When Pd on Ge's site in rutile GeO2 (space group P42/mnm) (charge -1, spin 1/2, about C2h symmetry, nucleus: Ge with 6 O at 1.80 to 1.92 Å, 3.47 Å from the atom with the most spin, mean of 4 alike) is calculated with HSE06 hybrid DFT, the quadrupole coupling eQVzz/h of ⁷³Ge is 36.6 MHz, the field-gradient asymmetry η is 0.40, the net spin on the atom (in its Voronoi cell) is 0.003 electrons, the net s spin on the atom (in its PAW sphere) is 0.002 electrons, the net p spin on the atom (in its PAW sphere) is 0.002 electrons and the net d spin on the atom (in its PAW sphere) is 0.001 electrons.